Simulation summary

When Ni in fcc Rh (at the Σ3 (111)[1-10] coherent twin STGB) (substituting for Rh, 1.33 solute atoms per nm²) is calculated with r2SCAN (remark: the functionals differ on the solute's moment), the magnetic moment at the Ni solute site is 0.92 Bohr magnetons.